DFT results

SiP2S6 [R3] / r²SCAN and r²SCAN+rVV10 / low-frequency dielectric constant: 10.1
Ga2Ti7O6 [C2/m] / DFT-r2SCAN / room-temperature resistivity: 110.0 μΩ cm